Computed values

optPBE-vdW gives monoclinic HfZrTiS2Se4 [Cm] (remark: doubtful: the cell and its end members may not have kept one structure) an energy of mixing from Hf2TiS2Se4 and Zr2TiS2Se4 in the C2/m structure of 0.081 meV/atom.